Simulation summary

Q: What does r²SCAN+rVV10 give for CsUOBr4 (C2/m)?
A: The calculated least direct gap is 1.52 eV and the calculated band gap with spin-orbit coupling is 1.25 eV.

Q: What does r²SCAN shifted to the HSE06 gap give for CaAc2H8 (Immm)?
A: The refractive index at long wavelengths is 2.23, the electronic permittivity is 4.98, the refractive index at 589 nm is 2.35, the birefringence at long wavelengths is 0.056, the birefringence at 589 nm is 0.079 and the onset of direct absorption at 1 per μm is 3.47 eV.

Q: What does r²SCAN shifted to the HSE06 gap + SOC give for Y2Te3 (C2/m)?
A: The calculated onset above band gap is 1.09 eV, the onset of direct absorption at 10 per μm is 2.20 eV, the direct absorption at 589 nm is 4.6 per μm and the efficiency of an ideal solar cell 0.5 μm thick by direct absorption is 8.4 %.

Task: estimate the r²SCAN+rVV10 result for C44H26 (P-1).
Answer: electrons per atom (filled shells, C 2p) 3.0, band centre from the valence band top (filled shells, C 2p) -5.84 eV, electrons per atom (filled shells, H 1s) 0.7 and band centre from the valence band top (filled shells, H 1s) -6.47 eV

Task: estimate the r2SCAN result for Sr2TiRh4As3 (P-4m2).
Answer: quadrupole coupling size (Ti) 9.30 MHz and highest NQR line (Ti) 1.99 MHz

Q: What does r2SCAN give for Mg14MnCu (P-6m2)?
A: The electrons outside the atoms per formula unit is 1.57.

Task: estimate the r²SCAN+rVV10 result for ZrSbS4 (C2/m).
Answer: daylight through a 10 nm film 46 %, width of hyperbolic range 0.65 eV and mean interband ε2 from 800 to 2500 nm 0.66

Q: What does r²SCAN+rVV10 give for CaPb2SnSe4 (P2/m)?
A: The electron mass (along b) is 0.095 m_e, the electron mass (along [101]) is 0.12 m_e and the electron mass (along [10−1]) is 0.59 m_e.

Task: estimate the r²SCAN+rVV10 result for Rb3InTh2Te6 (C2/m).
Answer: calculated band gap 0.60 eV

Q: What does r²SCAN + SOC give for Na3MoO3N (Pmn21)?
A: The valence spin splitting is 0.00 meV and the conduction spin splitting is 0.00 meV.

Q: What does r2SCAN give for Ra2LuTaO6 (Fm-3m)?
A: The mean Bader basin volume (Ra) is 24.8 Å³, the mean Bader basin volume (Lu) is 11.6 Å³, the mean Bader basin volume (Ta) is 9.0 Å³ and the mean Bader basin volume (O) is 13.6 Å³.

Q: What does r2SCAN give for CoRuS4 (P21/c)?
A: The magnetic moment is 0.17 μB/atom.

Task: estimate the r2SCAN result for YRh2Ga5 (Immm).
Answer: width of hyperbolic range 0.00 eV and mean interband ε2 from 800 to 2500 nm 35

Task: estimate the r²SCAN+rVV10 result for Ca2Pd2Bi3 (C2/m).
Answer: quadrupole coupling size (Pd) 32.4 MHz and highest NQR line (Pd) 8.63 MHz

Task: estimate the r2SCAN result for YbH2P2O7 (C2/c).
Answer: states at the Fermi level per eV per atom of its element (Yb 5d) 0.00, states at the Fermi level per eV per atom of its element (Yb 4f) 0.94, states at the Fermi level per eV per atom of its element (H 1s) 0.00, states at the Fermi level per eV per atom of its element (P 3p) 0.001 and states at the Fermi level per eV per atom of its element (O 2p) 0.001

Q: What does r2SCAN give for Ba2Au7Ge (P-4m2)?
A: The reflectance (450 nm) is 53 %, the reflectance (550 nm) is 61 %, the reflectance (633 nm) is 58 % and the reflectance (650 nm) is 58 %.

Q: What does r2SCAN give for TaPdB (Cmcm) (remark: metallic, and in good metals electrons carry most of the heat)?
A: The bulk over shear modulus is 1.95, the longitudinal sound speed is 5.71 km/s, the transverse sound speed is 3.15 km/s, the mean sound speed is 3.51 km/s, the Debye temperature is 452 K and the minimum lattice thermal conductivity is 1.2 W/(m K).

Task: estimate the r2SCAN result for ZrWFe4 (F-43m).
Answer: electrons per atom (filled shells, Zr 4d) 3.2, band centre from the Fermi level (filled shells, Zr 4d) -2.35 eV, electrons per atom (filled shells, W 5d) 5.1, band centre from the Fermi level (filled shells, W 5d) -2.05 eV, electrons per atom (filled shells, Fe 3d) 6.7 and band centre from the Fermi level (filled shells, Fe 3d) -2.58 eV

Task: estimate the HSE06 result for RbVBP2O8(OH) (P21/c).
Answer: sizes of the largest moments within atomic spheres (V) 1.54 μB

Task: estimate the r2SCAN result for Pt2GeSi2 (P21/m).
Answer: formation energy -0.45 eV/atom

Task: estimate the r2SCAN result for YZrB4 (Immm).
Answer: unscreened plasma energy of free electrons 4.99 eV, least unscreened plasma energy over polarisations 4.88 eV, lowest plasmon 19.15 eV, sunlight absorbed by an opaque piece 52 %, daylight through a 10 nm film 30 % and width of hyperbolic range 0.00 eV

Task: estimate the r2SCAN result for La2Co14B (P42/mnm).
Answer: site moments (B) -0.09 μB

Task: estimate the HSE06 result for MnTcBr6 (P-31m).
Answer: calculated band gap 2.22 eV

Task: estimate the r2SCAN result for Ba2SrSc2O6 (I4/mmm).
Answer: electron effective mass 1.40 m_e

Task: estimate the r2SCAN result for SrTcF6 (R-3).
Answer: site moments (Tc) 1.73 μB and site moments (F) 0.07 μB

Task: estimate the r²SCAN+rVV10 result for C8H8Cl2CuNO2 (P-1).
Answer: electrons per atom (filled shells, N 2p) 3.2, band centre from the valence band top (filled shells, N 2p) -7.13 eV, electrons per atom (filled shells, H 1s) 0.6, band centre from the valence band top (filled shells, H 1s) -6.80 eV, electrons per atom (filled shells, Cu 3d) 9.6 and band centre from the valence band top (filled shells, Cu 3d) -1.48 eV

Task: estimate the r2SCAN result for NbMoPd4 (Pmmm).
Answer: volume 15.2 Å³/atom

Q: What does r2SCAN give for Hf2Pd3Au4 (C2/m)?
A: The resistivity times mean free path along worst axis is 28.7 ×10⁻¹⁶ Ω m².

Task: estimate the r2SCAN result for AgAu12Al6 (R-3).
Answer: colour CIELAB (L*) 87, colour CIELAB (a*) 0.00, colour CIELAB (b*) 3 and colour CIELAB (C*) 3

Task: estimate the r2SCAN result for MnPd10 (C2/m).
Answer: formation energy -0.14 eV/atom

Task: estimate the r2SCAN result for α-MoB2.
Answer: permittivity at 633 nm (ε1) -26 and permittivity at 633 nm (ε2) 29

Task: estimate the r2SCAN result for HfTaAlC (P-6m2).
Answer: quadrupole coupling size (Ta) 578 MHz, highest NQR line (Ta) 124 MHz, field gradient Vzz (C) 0.13 ×10²¹ V/m² and field gradient's asymmetry (C) 0.00